DFT results

Ga5SbAs4 [I-4] / r²SCAN+rVV10 / calculated density 5.42 g/cm³ / formation energy ΔEcp relative to the most competing phases 13 meV/atom / cohesive energy 3.40 eV/atom